Q: What does HSE06 give for Mn substituting for Si (Mn_Si) in zinc-blende CSi (3C polytype, charge 0, spin 3/2, about Cs symmetry, nucleus: Si with 4 C at 1.88 to 1.89 Å, 3.09 Å from the atom with the most spin, mean of 2 alike, the lower in isotropic coupling's size of 2 such) (remark: the isotropic part lacks core polarization)?
A: The Si-29 contact hyperfine constant is -10.4 MHz and the anisotropic ²⁹Si hyperfine constant b (A∥ = a + 2b) is -0.75 MHz.